Simulation summary

formula	space group	case	theory	remark	result	measured
IrCoGeO6	P-31m, no. 162	-	MACE-MPA-0 (machine-learned potential)	-	VRH shear modulus G 22.21 GPa; polycrystalline Young's modulus (Hill) 62.56 GPa; elastic constant C11 163.4 GPa; elastic constant C12 93.59 GPa; elastic constant C13 81.22 GPa; elastic constant C33 184.8 GPa	-
W3CrB4 (100)	Imm2, no. 44	7.7 Å thick film	HSE06 hybrid DFT	-	workfunction 4.57 eV	-
Sc5In2Al	I4/mmm, no. 139	V_In^{0}, supercell size: 32 atoms, reference: pure elements	SevenNet-l3i5 (machine-learned potential)	-	formation energy 1.48 eV	-
MnHfSb2 (10-10)	P-3m1, no. 164	3.4 Å thick film	HSE06 hybrid DFT	-	N(E) within ~0.2 eV of E_F 0.191 states/eV per atom; spin polarization near the Fermi level 64.16 %; highest spin moment of any atom 4.188 μB	-
ZrSn4S10	-	freestanding sheet	optB88-vdW	-	VBM depth below vacuum 6.79 eV	-
LiMnIrO6 (11-20)	P312, no. 149	10.0 Å thick film	DFT (PBEsol)	doubtful	E_surf 0.47 J m⁻²	-
Ti2Nb3CN4	P-6m2, no. 187	C_i^{0}, supercell size: 40 atoms, reference: pure elements	DFT (PBEsol)	-	formation energy -1.18 eV	-
chalcopyrite copper aluminium diselenide	-	Ir_Al, site fraction 1/10	HSE06 hybrid DFT	doubtful	computed largest energy gap near the Fermi level 0.410 eV; computed energy of the lowest unoccupied state relative to the highest occupied state 0.410 eV	undoped CuAlSe2 (chalcopyrite, I-42d): band gap = 2.67 eV